{"compound": "amorphous Ga-Zn oxide (Ga:Zn = 5:1)", "system": "Ga atom (neighbours O at 1.80, 1.82 and 1.83 Å; H at 1.58 Å; nearest metal Ga at 3.06 Å; 1.58 Å from the defect) at an O vacancy with one H 4.0 Å away (charge +1; as H on metal; the missing O was bonded to 3 Ga; the metals nearest to the vacant site are Ga at 1.7 Å, Ga at 2.1 Å, Ga at 2.4 Å, Ga at 3.0 Å and Ga at 3.4 Å)", "method": "LAK ΔSCF on r²SCAN geometries", "remark": "not checked against measurements; a learned potential made the glass; includes a lasting rearrangement of the glass; without the cell's charged background, about 0.2 eV higher per unit of positive charge", "Ga 2p XPS binding energy shift vs. the mean over Ga atoms in the defect-free film [eV]": 0.17}
{"compound": "bare Ni(111)", "system": "ordered monolayer of the amine C6H7N (R-NH2 → RNH2*, R = phenyl), 4.81 molecules per nm², 2 per cell", "method": "rev-vdW-DF2", "remark": "this kind of calculation missed its lab check", "z_max(molecules) − z_max(uncoated surface), excluding H atoms [Å]": 5.8}
{"compound": "Si-N cleavage reaction in the SiN_x wet etch by aqueous H3PO4 (model cluster SiF3-N(SiH3)2)", "system": "2 extra explicit H2O, [etchant] = 1 M, associative pathway", "method": "ωB97M-V/SMD//B3LYP-D4", "remark": "this method missed its lab check", "relative electronic energy of the pre-reactive complex (separated reactants set to zero) [kJ/mol]": -29.6, "electronic energy change from the separated reactants to the first transition state (forming the Si-O bond) [kJ/mol]": -17.9, "electronic energy change from the separated reactants to the first intermediate (adduct) [kJ/mol]": -34.8, "electronic energy of the second saddle point (H transfer) relative to the separated-reactant asymptote [kJ/mol]": -32.9, "Eel(INT2, adduct) − Eel(separated reactants) [kJ/mol]": -35.7, "ΔE‡ of TS3 for 2 H transfers, measured from the separated reactants [kJ/mol]": -21.7}
{"compound": "CH2CH2OH adsorbed on the (0001) surface of ruthenium precovered with 1.3 dmpd per nm²", "system": "1.59 nm² cell, dmpd: 2,4-dimethylpentadienyl", "method": "RPBE//rev-vdW-DF2", "remark": "the same calculation in rev-vdW-DF2 missed its lab check on clean surfaces", "formation energy (gas-phase references: CH4, H2O, H2) [eV]": 2.69}
{"compound": "baddeleyite-type HfO2", "system": "F–S defect pair (F_i–S_O), charge 0, spin 1/2, on the O site with 3 Hf at a mean 2.08 Å, about C1 symmetry, nucleus: Hf with 6 O at 2.12 to 2.31 Å, 1 F at 2.24 Å and 1 S at 2.45 Å, 2.45 Å from the atom with the most spin", "method": "DD-PBE0 on HSE06 geometries", "remark": "this charge is never the stable one; the isotropic part lacks core polarization", "isotropic component of the ¹⁷⁷Hf hyperfine tensor [MHz]": 16.5, "dipolar ¹⁷⁷Hf hyperfine coupling constant T (A∥ = a_iso + 2T) [MHz]": 2.36}
{"compound": "isolated Zn adatom on Cu(100)", "method": "r²SCAN+rVV10", "shortest interatomic distance to Cu at the top of the lowest hopping barrier [Å]": 2.38, "hTS of the easiest hop (zero at the clean surface's outermost atom) [Å]": 2.01, "Bader charge in the transition state (TS) of the easiest hop [e]": 0.13, "abs(μ_spin) on the adatom (Hirshfeld, easiest-hop saddle) [μ_B]": 0.00}
{"compound": "NiCl* → Ni* + Cl* on Al-terminated NiAl(100)", "method": "RPBE//rev-vdW-DF2", "remark": "this method puts whole depositions too far uphill", "reaction energy with each species adsorbed separately [eV]": -0.04}
{"compound": "Hf(NH)F(ads) → HfNF(ads) + H(ads) on HfN(100) with mixed Hf/N termination", "method": "harmonic transition-state theory on r²SCAN+rVV10//rev-vdW-DF2", "remark": "the same calculation in rev-vdW-DF2 missed its lab check on barriers; the barrier may be too low, as DFT didn't follow the whole path", "log10(kf/s⁻¹) at 200 °C": 1.2, "log10(kf/s⁻¹) at 300 °C": 3.2, "log10(kf/s⁻¹) at 400 °C": 4.7, "log10(k_rev/s⁻¹) at 300 °C, per site at unit coverages": 4.3}
{"compound": "subsurface P (interstitial) at stepped Ir(211)", "system": "1.4 P atoms/nm², lowest-energy site within 2.15 Å below the surface", "method": "r²SCAN+rVV10 on rescaled rev-vdW-DF2 geometries", "remark": "the same calculation in rev-vdW-DF2 missed its lab check on pure metals; a host atom moved far off its site; metastable, as a structure with a displaced host atom lies lower", "solution energy of phosphorus with respect to gaseous PH3 less 3/2 H2 (exothermic negative) [eV]": -0.22, "E − E(P on surface) [eV]": 2.65}
{"compound": "Ni2Si", "space_group": "Pnma, orthorhombic", "system": "freestanding 0.92 nm thick membrane with (010) surface orientation, made, at 300 K, for charge transport in the [001] direction in a slab of 5 atomic planes", "method": "RPBE on rescaled r²SCAN geometries", "remark": "not checked against measurements", "ballistic conductance per unit width G/W [G₀/nm]": 7.05, "G_ballistic/A [×10¹⁵ S/m²]": 0.580, "ballistic conductance per unit area normalised by its bulk value": 0.984, "σ/σ_bulk (same constant τ)": 0.688}
{"compound": "gas-phase reaction Si(CH3)3(OCH3) + SiCl(OSiH3)3 → SiCl(CH3)3 + Si(OCH3)(OSiH3)3", "system": "second reactant: a molecular model of a chloride; surface modeled: silica", "method": "ωB97M-V//ωB97X-D3(BJ)", "ratio of the Eckart tunneling-corrected to the uncorrected rate constant for the highest TS at 100 °C": 1, "ratio of the Eckart tunneling-corrected to the uncorrected rate constant for the highest TS at 200 °C": 1, "ratio of the Eckart tunneling-corrected to the uncorrected rate constant for the highest TS at 300 °C": 1, "ratio of the Eckart tunneling-corrected to the uncorrected rate constant for the highest TS at 400 °C": 1}
{"compound": "silylation reaction SiH2Cl2 + Rh(acac)(cod) → Hacac + Rh(SiHCl2)(cod) in the gas phase", "system": "Hacac: acetylacetone (enol), acac: acetylacetonate, cod: 1,5-cyclooctadiene", "method": "ωB97X-D3(BJ)", "H-O distance (new bond, second product) [Å]": 1.01, "Mayer bond order of the new H-O bond in the second product": 0.86}